First-principles data

We ran r²SCAN on Cu2ZnGeTe4 [I-42m] (+1% biaxial strain in the (110) plane) and found that its calculated electronic band gap is 0.00 eV.

When K2NaNF6 [Fm-3m] is calculated with DFT-LDA, the mean atomic volume is 12.2 A^3/atom.